Calculated properties

Calculations on [MnF3(OH)]²⁻ in aqueous solution (tetrahedral, sextet) with B3LYP-D4/C-PCM with no outer waters yield a highest harmonic wavenumber of 3816 cm-1. With B3LYP-D4/C-PCM with no outer waters, we obtain for [NbOF2(OH)2(H2O)]- (solvent: water) (singlet state, distorted octahedral geometry) a highest harmonic wavenumber of 3839 cm-1. Calculations on Fe(C3H7NO2)(OH)(H2O)4²⁺ (aq) (octahedral, sextet, ligand bound by 1 carboxyl O, protonated at amine N; ligand, in any protonation state: L-alaninate) with B3LYP-D4/C-PCM with no outer waters yield a highest harmonic wavenumber of 3815 cm-1. With B3LYP-D4/C-PCM with no outer waters, we obtain for [Ag(C6H4N3)(H2O)] (solvent: water) (linear, singlet, ligand bound by 1 ring N; ligand, in any protonation state: benzotriazole) a highest harmonic wavenumber of 3812 cm-1. With B3LYP-D4/C-PCM with no outer waters, we obtain for RuBr(H2O)5²⁺ (aq) (S = 1/2 state in an octahedral environment) a highest harmonic wavenumber of 3782 cm-1. With B3LYP-D4/C-PCM with no outer waters, we obtain for Au(NH3)(OH)(H2O)2²⁺ (aq) (square-planar configuration, multiplicity 1) a highest harmonic wavenumber of 3732 cm-1. With B3LYP-D4/C-PCM with no outer waters, we obtain for [BF3(H2O)] (solvent: water) (tetrahedral geometry, singlet state) a highest harmonic wavenumber of 3738 cm-1. Calculations on [Pd(C3H2O4)(H2O)2] (solvent: water) (square planar, singlet, ligand bound by 2 carboxyl O; ligand, in any protonation state: malonate) with B3LYP-D4/C-PCM with no outer waters yield a highest harmonic wavenumber of 3783 cm-1. With B3LYP-D4/C-PCM with no outer waters, we obtain for [Fe(OH)3(H2O)3] (solvent: water) (distorted octahedral, sextet) a highest harmonic wavenumber of 3831 cm-1. With B3LYP-D4/C-PCM with no outer waters, we obtain for NH2O(1−) (solvent: water) (singlet; ligand, in any protonation state: hydroxylamine) a highest harmonic wavenumber of 3431 cm-1. With B3LYP-D4/C-PCM with no outer waters, we obtain for aqueous [Nb(SO4)(OH)3(H2O)2] (distorted octahedral, singlet, ligand bound by 1 sulfuryl O; ligand, in any protonation state: sulfate) a highest harmonic wavenumber of 3790 cm-1. With B3LYP-D4/C-PCM with no outer waters, we obtain for [Ga(C3H5NO2S)(H2O)3]⁺ dissolved in water (octahedral, singlet, ligand bound by 1 amine N, 1 carboxyl O and 1 thiol S; ligand, in any protonation state: L-cysteinate) a highest harmonic wavenumber of 3797 cm-1. With B3LYP-D4/C-PCM with no outer waters, we obtain for aqueous [Fe(CH4N2O)(H2O)5]³⁺ (octahedral, sextet, ligand bound by 1 carbonyl O; ligand, in any protonation state: urea) a highest harmonic wavenumber of 3801 cm-1. With B3LYP-D4/C-PCM with no outer waters, we obtain for [Ba(HO2)(H2O)8]⁺ dissolved in water (capped square antiprismatic, singlet, ligand bound by 1 O, protonated at O; ligand, in any protonation state: peroxide) a highest harmonic wavenumber of 3848 cm-1. Calculations on [P(OH)4]⁺ dissolved in water (tetrahedral geometry, singlet state) with B3LYP-D4/C-PCM with no outer waters yield a highest harmonic wavenumber of 3696 cm-1. With B3LYP-D4/C-PCM with no outer waters, we obtain for [Pt(C5H7O2)(H2O)2]⁺ dissolved in water (square planar, singlet, ligand bound by 2 carbonyl O; ligand, in any protonation state: acetylacetonate) a highest harmonic wavenumber of 3770 cm-1. With B3LYP-D4/C-PCM with no outer waters, we obtain for aqueous C2H2O2S²⁻ (singlet; ligand, in any protonation state: thioglycolate) a highest harmonic wavenumber of 3086 cm-1. With B3LYP-D4/C-PCM with no outer waters, we obtain for Ru(C2H8N2)(H2O)4²⁺ (aq) (octahedral, singlet, ligand bound by 2 amine N; ligand, in any protonation state: ethylenediamine) a highest harmonic wavenumber of 3816 cm-1. Calculations on C6H4NO2(1−) (solvent: water) (singlet; ligand, in any protonation state: picolinate) with B3LYP-D4/C-PCM with no outer waters yield a highest harmonic wavenumber of 3228 cm-1. With B3LYP-D4/C-PCM with no outer waters, we obtain for aqueous [Cr(HO2)(OH)(H2O)4]⁺ (octahedral, quartet, ligand bound by 1 O, protonated at O; ligand, in any protonation state: peroxide) a highest harmonic wavenumber of 3812 cm-1. With B3LYP-D4/C-PCM with no outer waters, we obtain for [WO(O2)2(OH)2]²⁻ in aqueous solution (distorted pentagonal bipyramidal, singlet, ligand bound by 4 O; ligand, in any protonation state: peroxide) a highest harmonic wavenumber of 3821 cm-1. With B3LYP-D4/C-PCM with no outer waters, we obtain for [MoOCl(OH)2(H2O)2] (solvent: water) (spin doublet, distorted octahedral coordination) a highest harmonic wavenumber of 3829 cm-1. Calculations on aqueous [CrF2(H2O)4]⁺ (octahedral, quartet) with B3LYP-D4/C-PCM with no outer waters yield a highest harmonic wavenumber of 3794 cm-1. Calculations on aqueous [NiCl2(H2O)4] (octahedral, triplet) with B3LYP-D4/C-PCM with no outer waters yield a highest harmonic wavenumber of 3810 cm-1.